r²SCAN ΔSCF gives a complex of a hafnium atom occupying a silicon lattice site and hydrogen in an interstitial position in low quartz (SiO₂) (charge -1, atom: Hf with 1 H at 1.90 Å and 4 O at 1.95 to 1.99 Å, part of the defect) (remark: such values missed their lab check, which had only other elements; the frozen core may make Hf's shifts 10 to 20% too large) a Hf 4f core-level binding energy shift relative to substitutional Hf on the Si site in charge state 0 of -1.68 eV, an initial-state Hf 4f binding-energy shift with respect to the Hf_Si defect with charge 0 of -1.49 eV and a final-state relaxation contribution to the Hf 4f BE shift (reference: Hf on the Si sublattice at charge 0) of -0.19 eV.